DFT results

ordered Si$_{0.5}$Ge$_{0.5}$ [R$\bar{3}$m] | LDA | calculated minimum direct band gap: 0.484 eV